Calculations on Yb2GdIn3 (space group P-3m1) with HSE03 yield a density of states within about 0.4 eV of the Fermi level of 0.454 states/eV per atom, a spin polarisation near the Fermi level of 2.73 % and a largest spin moment on one atom of 7.182 μB. Calculations on a neutral Ba vacancy in BaCu4Se3 (space group Cmcm) (32-atom cell, from the pure elements) with GGA-PBEsol yield a defect formation energy of 4.43 eV. Calculations on a sheet of MoSeTe (space group #58) (1 layer) with LDA yield an electron affinity of 3.99 eV. Calculations on intermetallic Au8Zn2Sn (space group #12) with r²SCAN yield a calculated band gap of 0.00 eV.